DFT results

PBEsol predicts that the Rb_Cs defect (site 2 of 3) in Cs3KS2 (No. 115) (1 out of 12) has a ΔE_sub of 0.08 eV. PET-MAD-S 1.6 (machine-learned potential) gives Sc substituting for Hf in Be2Hf (P6/mmm) (1 in 12) a ΔE_sub of 0.58 eV.